{"formula": "RaO", "sg": "P63/mmc", "xc": "MS0", "median of the optical transition energies [eV]": 7.925}